Computed values

crystal & space group & system & functional & range of the isomer shifts of ¹¹⁹Sn's sites [mm/s] & quadrupole splitting of ¹¹⁹Sn [mm/s] \\
\hline
Ir3Sn7 & Im-3m, #229 & element: Sn & r²SCAN & 0.10 & 0.83 \\